Computed values

Formula	Space group	Functional	Lowest Γ-point phonon frequency excluding acoustic modes (imaginary reported as negative) [cm-1]
InGa3Se4Te2	Cm	PET-OMAD-S+D3(BJ) (machine-learned potential)	35.02
La3Ru2Ge3	C2/m	PET-OMat-S (machine-learned potential)	29.79
Pt4PdNi5	P4/mmm	PET-OMat-S (machine-learned potential)	45.26
KCd2Zn2As3	R-3m	MACE-MPA-0 (machine-learned potential)	21.09